At the HSE06 level, PbZnTe₂ (P3m1, no. 156) (at the lattice parameters of PbCdTe₂) shows a calculated minimum vertical band gap of 1.886 eV.

At the SCAN level, Ni (Fm-3m) shows a Debye temperature from elastic constants of 550.4 K. When it is measured, the Debye temperature is 375 K (fcc, mean value).

According to PBE, W₃CrP₈ (Cm, no. 8) has a lattice parameter along the a axis of 8.460 angstrom, a unit-cell edge length b of 3.149 angstrom, a lattice parameter c of 12.97 angstrom and a conventional unit-cell parameter β of 95.20 deg.

According to r2SCAN+D3(BJ), InB₃N₃P (Pmm2, no. 25) has a calculated bandgap energy of 0.43 eV.